## Al2Ga2TeSe5 [P1]
HSE06 results
formation energy referenced to the Cc phases of GaAlTe3 and GaAlSe3: 13.82 meV per atom

## Al2Ga2Te3Se3 [P1]
sX-LDA results
remark: doubtful: it includes the strain energy of another functional's geometry
formation energy referenced to the Cc phases of GaAlTe3 and GaAlSe3: 26.66 meV per atom